First-principles data

Task: estimate the TM result for a neutral missing W atom (v<sub>W</sub>) (4-fold site) in potassium neodymium tungstate (No. 12) (24 atoms/cell).
Answer: M<sub>tot</sub> per cell 6 μ_B and maximum atom-resolved spin moment 2.804 μ_B

Task: estimate the r2SCAN+rVV10 result for Pb substituting for In in Fr2AgInCl6 (Fm-3m) (1 in 4) (remark: doubtful).
Answer: M<sub>tot</sub> per cell 0.250 μ_B and maximum atom-resolved spin moment 0.028 μ_B